Simulation summary

Crystal  Space group  Case  Functional  Work function [eV]
orthorhombic Sc3BiTe2  No. 63  (310)-oriented surface  PBEsol  4.03
Ni2Ga  P63/mmc  (10-12) surface, no spin  r²SCAN  4.79
Ru2SiB2  I4/mmm  (101) surface  r²SCAN  4.89
YSc2Mg2  I4/mmm  (110) surface  r²SCAN  3.51
monoclinic V3Ta2C4  No. 12  (101)-oriented surface  r²SCAN  4.18
rhombohedral Sn4AuRh2  No. 166  (10-11)-oriented surface  r²SCAN  4.43
hexagonal Ni2As  No. 189  (10-11)-oriented surface, no spin  r²SCAN  4.81
B2 RhY  -  (111)-oriented surface  r²SCAN  3.29
orthorhombic Hf3BN2  No. 63  (010)-oriented surface  PBEsol  2.13
BaPt  P63/mmc  (11-24) surface  r²SCAN  2.43
trigonal BiAu2Pd3  No. 164  (11-20)-oriented surface  r²SCAN  4.75
tetragonal Cu2ZrSi2  No. 139  (110)-oriented surface  r²SCAN  4.57